Crystal & Space group & System & Theory & Result \\
\hline
RbKAg$_2$Te$_2$ (11$\bar{2}$0) surface & P$\bar{3}$m1, #164 & film thickness 11.8 Å & r2SCAN+D4 & electron affinity χ 2.9 eV \\
4Hb-TaSe2 & P63/mmc & N substituting for Se (site 1 of 2), 1 in 24 & rVV10 & substitution energy 0.0 eV \\